compound & system & functional & remark & result \\
\hline
freestanding Hf0.5Zr0.5O2 membrane with (111) faces and 3 cation layers, derived from the polar oIII polymorph (Pca2_1) & P_s along c, interleaved Hf and Zr atomic layers, double-sided H2O adsorption, 4 per side per 45 Å² cell & r2SCAN+rVV10 & the same calculation in HSE06 missed its lab check; some molecules are loosely bound and turn easily; sensitive to the arrangement of H; the k-mesh can miss a band edge & ionization energy from the bulk VBM at the positive polar surface 5.52 eV; ionization energy from the bulk VBM at the negative polar surface 7.90 eV \\
freestanding HfO2 membrane with (101) faces and 5 cation layers, derived from the polar oIII polymorph (Pca2_1) & polar axis [001], no adsorbates & r2SCAN+rVV10 & not checked against measurements; it may have no barrier to the lower form; only metastable; the k-mesh can miss a band edge & ionization energy (IE) of the surface toward which the polarization points 5.39 eV; IE of the P⁻ face 6.59 eV; electron affinity E_vac − E_C on the side with positive bound polarization charge 1.83 eV; P− surface electron affinity 3.03 eV; calculated band-gap energy (counting any surface states) 3.56 eV \\
a free-standing (011) film of 8 cation layers cut from polar orthorhombic (Pca21) ZrO2 & polar axis c, with 3 NH3 taken up on each face per 38 Å² cell & r2SCAN+rVV10 & not checked against measurements; it may have no barrier to the lower form; some molecules are loosely bound and turn easily; sensitive to the arrangement of H; only metastable; the k-mesh can miss a band edge & ionization energy (IE) of the surface toward which the polarization points 3.73 eV; IE of the P⁻ face 4.56 eV; electron affinity E_vac − E_C on the side with positive bound polarization charge 1.11 eV; P− surface electron affinity 1.94 eV; calculated band-gap energy (counting any surface states) 2.62 eV \\